Computed values

Crystal; Symmetry; Theory; Mean electron mass [electron masses]
orthorhombic AlK2LiP2; Ibam; r²SCAN; 0.59
rhombohedral Br8MnSn3; R-3m; r²SCAN+U+rVV10; 0.57
Ca2GeTe3; Immm; r²SCAN+rVV10; 0.14
C10H12Co2N2O10; P21/c; r²SCAN+rVV10; 21.00
rhombohedral Ag3F8Li3Zn; R-3m; r²SCAN; 0.72
triclinic C16H11Cl3O5; P-1; r²SCAN+rVV10; 2.90
rhombohedral Ba4CdO12Re2; R3m; r²SCAN; 2.80
triclinic CoSnF6·6H2O; P-1; r²SCAN+U+rVV10; 0.73
triclinic C14H13NO2; P-1; r²SCAN+rVV10; 4.10
monoclinic AlAs2LiO7; C2; r²SCAN; 0.48
trigonal N3ScY2; P-3m1; r²SCAN; 0.23
KSeO3F; P-3m1; r²SCAN; 0.80
trigonal CrF6Fr2Li; P-3m1; r²SCAN+U; 25.00
trigonal Br6RbRuZn; P312; r²SCAN+rVV10; 5.30
hexagonal GaO3Sc; P6_3cm; r²SCAN; 0.46
Cs2LiFe3F12; R-3m; r²SCAN+U; 10.00